[LAK on r2SCAN geometries] rutile GeO2 (P42/mnm) with Ti on 6.25% of the Ge sites (2.2×10²¹ cm⁻³), periodic array of neutral dopants, at the undoped r2SCAN lattice, no spin-orbit coupling (remark: not checked against measurements): mean energy of the lowest Ti d level in the conduction band (above the valence band edge) = 3.56 eV, bottom of the lowest Ti d level in the conduction band (above the valence band edge) = 3.43 eV, top of the lowest Ti d level in the conduction band (above the valence band edge) = 3.65 eV, filling of the lowest Ti d level in the conduction band = 0.0 %, share on Ti of the lowest Ti d level in the conduction band = 85 %